First-principles data

An O atom (of a hydroxyl; neighbours Ga at 1.87 Å (which has 4 O), Zn at 2.09 Å (4 O), Zn at 2.09 Å (4 O); H at 1.000 Å; 1.0 Å from the defect) at interstitial H (charge +1; as a hydroxyl; nearest metals Ga at 2.5 Å, Zn at 2.5 Å, Zn at 2.5 Å, Zn at 2.6 Å and Ga at 3.0 Å) in amorphous InGaZnO4 was studied in r²SCAN (remark: not checked against measurements; a learned potential made the glass; without the cell's charged background, about 0.2 eV higher per unit of positive charge; with the core hole its sign may differ), where its initial-state ΔBE(O 1s) vs. the O mean in the defect-free film equals 1.45 eV and its change in the atom's initial-state O 1s binding energy on introducing the defect equals 1.95 eV.
An O atom (bonded to 2 In and 1 Ga; 3.74 Å from the defect) at interstitial H (charge -1; as H on metal; nearest metals Zn at 1.7 Å, Zn at 1.8 Å, Ga at 2.2 Å, Zn at 2.9 Å and Zn at 3.1 Å) in amorphous indium gallium zinc oxide with an atomic ratio of In:Ga:Zn = 1:1:2 was studied in r²SCAN (remark: not checked against measurements; a learned potential made the glass; usually not the lowest form at this charge; includes a lasting rearrangement of the glass; without the cell's charged background, about 0.2 eV higher per unit of positive charge; with the core hole its sign may differ), where its initial-state ΔBE(O 1s) vs. the O mean in the defect-free film equals 0.20 eV and its change in the atom's initial-state O 1s binding energy on introducing the defect equals -0.03 eV.
An O atom (bonded to 2 In and 2 Zn; 3.64 Å from the defect) at interstitial H (charge -1; as a hydroxyl; nearest metals In at 2.6 Å, In at 2.7 Å, In at 3.0 Å, Zn at 3.0 Å and In at 3.2 Å) in amorphous indium gallium zinc oxide with an atomic ratio of In:Ga:Zn = 4:2:3 was studied in r²SCAN (remark: not checked against measurements; a learned potential made the glass; metals trap two of the electrons, and in HSE06 such forms are almost never as stable as charge +1; without the cell's charged background, about 0.2 eV higher per unit of positive charge; with the core hole its sign may differ), where its initial-state ΔBE(O 1s) vs. the O mean in the defect-free film equals 0.12 eV and its change in the atom's initial-state O 1s binding energy on introducing the defect equals -0.14 eV.
Within r²SCAN, an O atom (bonded to 2 In and 1 Ga; to 3 In and 1 Ga without the defect; 3.07 Å from the defect) at an O vacancy holding one H (charge -1; as H on metal; the missing O was bonded to 2 In and 1 Ga; nearest metals In at 2.0 Å, In at 2.0 Å, In at 3.4 Å, In at 3.4 Å and In at 3.5 Å) in amorphous In-Ga-O with In:Ga = 3:1 (remark: not checked against measurements; a learned potential made the glass; metals trap two of the electrons, and in HSE06 such forms are almost never as stable as charge +1; without the cell's charged background, about 0.2 eV higher per unit of positive charge; with the core hole its sign may differ) is found to have an initial-state ΔBE(O 1s) vs. the O mean in the defect-free film of -0.15 eV and a change in the atom's initial-state O 1s binding energy on introducing the defect of -0.43 eV.